First-principles data

At the ωB97M-V//ωB97X-D3(BJ) level, Hf(CH3O)(OH)3 + H2O → Hf(OH)4 + CH3OH (gas-phase protonolysis) (remark: this method missed its lab check on activation energies; the saddle lies below the separated products) shows an enthalpy of activation at 298 K (singlet pathway, from separated reactants) of -13.3 kJ mol⁻¹. According to ωB97M-V/SMD//B3LYP-D4, the TS1 structure for attack of HF on ScF2(H2O)-OSc(OH)2(H2O) (a molecular model of Sc2O3) leading to Sc–O cleavage in water (3 further explicit waters, etchant at 1 mol/L, a path on which the metal first binds the new group; at this point: Sc-F forms) has a Wiberg bond order (WBO) of the forming scandium–fluorine bond of 0.10. At the RPBE-D3(0) on r2SCAN+rVV10 geometries level, one Br atom on free-standing graphene with a six-carbon vacancy (one hexagon) functionalized with 6 H atoms, one per rim carbon (remark: barely checked against measurements) shows an energy required to remove the atom from its most stable site to the free-atom state of 1.37 eV, a ΔE relative to ½ Br2, deepest site of -0.25 eV and a deepest-site energy with respect to the adsorbed atom on the undefected layer of -0.57 eV. At the HSE06 ΔSCF on r2SCAN geometries level, Hf on Si's site next to O on N's site in β-Si3N4 [P63/m] (charge -3, on the N site with 3 Si at 1.73 to 1.74 Å, atom: Si with 1 O at 1.65 Å and 3 N at 1.75 Å, 1.6 Å from the defect) (remark: such values missed their lab check; the frozen core may make Si's shifts 10 to 20% too large) shows a binding-energy shift of the Si 2p photoemission peak from its position in the defect-free material of -1.72 eV. At the r2SCAN+rVV10//rev-vdW-DF2 level, Co(CH2CHCH2)(CO)3/CoSi2(111) (Si termination, CH3 precoverage 5.4 nm⁻²) (in-plane cell area 1.49 nm²) (remark: the same calculation in rev-vdW-DF2 missed its lab check on clean surfaces; the surface itself rearranges; it binds differently on the clean surface) shows a change in adsorption energy relative to the clean surface (positive = weaker binding) of -1.21 eV. According to CCSD(T)//ωB97X-D3(BJ), the gas-phase dissociative electron attachment e⁻ + SiEt(NMe2)2 → SiEt(NMe2) + NMe2⁻ (remark: not checked against measurements) has a thermodynamic threshold energy at 0 K of 1.75 eV. According to r2SCAN+rVV10, W(CO)6 on the bare In0.5Ga0.5As(110) surface (intact molecule, surface coverage 0.69 nm^-2) (remark: the alloy is an ordered stand-in) has an adsorbate net charge from Bader analysis of -0.07 e and a vacuum energy level shift on adsorption of -0.29 eV. According to HSE06 ΔSCF on r2SCAN+rVV10 geometries, a C atom (bonded to 2 H, C and Si) of intact adsorbed Si(nPr)(OMe)3 on TiO2(001) (anatase, hydroxylated, terminal OH at 4.7 nm⁻²) (coverage 0.78 × 10¹⁴ cm⁻²) (remark: its lab check passed, but had no case like this; the real surface's full reconstruction is left out) has a C 1s core ionization energy (relative to the vacuum level of the surface with no adsorbate, calibrated using one experimental peak) of 289.56 eV. According to DFT-r2SCAN, an O atom (bonded to 1 In and 2 Ga; 2.72 Å from the defect) at an O vacancy (charge 0; the missing O was bonded to 1 In, 1 Ga and 1 Zn; nearest metals In at 1.8 Å, Ga at 2.0 Å, Zn at 2.2 Å, In at 3.3 Å and In at 3.5 Å) in amorphous In-Ga-Zn oxide (In:Ga:Zn = 2:3:1) (remark: not checked against measurements; a learned potential made the glass; includes a lasting rearrangement of the glass; with the core hole its sign may differ) has an O 1s binding energy shift in the initial-state approximation, relative to the O mean in the pristine film of -0.16 eV and an initial-state ΔBE(O 1s) vs. the same atom without the defect of -0.20 eV. At the ωB97M-V/C-PCM//B3LYP-D4 level, the aqueous cleavage of the Si-N bond of Si(OPO(OH)2)(OH)2-NHSiH3 (a cluster model of nitride in phosphoric acid) by HF with H3PO4 (1 M pre-complexed etchant, +3 explicit H2O, associative route) (remark: this method missed its lab check; the change with temperature is unreliable; ωB97M-V's Si-N barriers are far below those from measured etch rates) shows a lg(k/s⁻¹) per bond from Eyring theory at 80 °C and c(preassociated etchant) = 1 mol/L of 2.8 and a lg(k/s⁻¹) per bond from Eyring theory at 160 °C and c(preassociated etchant) = 1 mol/L of 4.7. According to r2SCAN+rVV10, ZrO2:Y (Pca2₁, 12.5% cation-site substitution, 3.12% of O sites vacant for charge balance) (coherent with the (001) plane of the polar phase at -2% biaxial strain, in its own most stable orientation, one SQS supercell (Zr28Y4O62)) has an effective coordination number around Y of 6.8, a mean bond length around Y of 2.291 Å, an effective coordination number around Zr of 6.5, a mean bond length around Zr of 2.132 Å, an effective coordination number around O of 3.3 and a mean bond length around O of 2.143 Å. According to CCSD(T)//ωB97X-D3(BJ), the gas-phase dissociative electron attachment e⁻ + Ti(OMe)4 → Ti(OMe)3 + OCH3⁻ (remark: not checked against measurements) has a thermodynamic threshold energy at 0 K of 2.62 eV.